Computed values

Within r²SCAN, NdIr2Ge2 (P4/nmm) is found to have an E_f of -0.85 eV/atom.
Within r²SCAN, ZrO2 (P42/nmc) is found to have an E_f of -3.73 eV/atom. In the lab, ZrO2 (monoclinic, P21/c) shows a formation enthalpy of -261.5 kcal/mol (298 K).
Within r2SCAN+rVV10, AlInS3 (P61) is found to have an E_f of -1.02 eV/atom.
Within r²SCAN, Ti3CuS (Cmcm) is found to have an E_f of -0.63 eV/atom.
Bi16O25 (I-42m) was studied in r²SCAN, where its E_f equals -1.22 eV/atom.
Within r²SCAN, SnCu2 (P63/mmc) is found to have an E_f of 0.22 eV/atom.
BeZnSn2As4 (I-42m) was studied in HSE, where its E_f equals -0.25 eV/atom.
Within r²SCAN, Hf8N7H (Fm-3m) is found to have an E_f of -1.68 eV/atom.
Within r2SCAN+U, Nb8Co8BeSr15O48 (P1) is found to have an E_f of -2.76 eV/atom.
Within r²SCAN, Pr3Ir4Si4 (Immm) is found to have an E_f of -1.06 eV/atom.
Within r²SCAN, InRe4Hf5 (P4/mmm) is found to have an E_f of -0.37 eV/atom.
Within r²SCAN, Ga3Cu2Dy3 (Cmcm) is found to have an E_f of -0.61 eV/atom.